{"compound": "TiNbMo5", "space_group": "Fmm2", "method": "DFT (r2SCAN)", "V/N [Å3/atom]": 16.0}
{"compound": "Ga6PAs5", "space_group": "C2", "system": "+1% strain applied along the [100] axis", "method": "GFN1-xTB (tight binding)", "V/N [Å3/atom]": 23.8}